First-principles data

cyclic CH(Si)CHCHCHCH adsorbed on the Si-terminated (10-11) surface of hexagonal MoSi₂ | rev-vdW-DF2 | minimum Si(ads)-Si(surf) bond distance: 2.42 Å | nearest surface Mo distance from adsorbate Si: 2.55 Å | nearest surface Si distance from adsorbate C: 1.96 Å | intra-adsorbate Si–C bond length: 1.94 Å | maximum C-C bond length within the adsorbate: 1.55 Å
SiFI₂ adsorbed on C49 TiSi₂(021) with Si termination (a < c < b setting) | rev-vdW-DF2 (remark: some starts fell apart, so it may be short-lived) | minimum Si(ads)-Si(surf) bond distance: 2.35 Å | intra-adsorbate F–Si bond length: 1.62 Å | intra-adsorbate Si–I bond length: 2.47 Å